DFT results

DFT-PBEsol predicts that Ga2Al3P2As3 (R3m) (+3% uniaxial strain along [1-100]) has a V/N of 22.1 A^3/atom.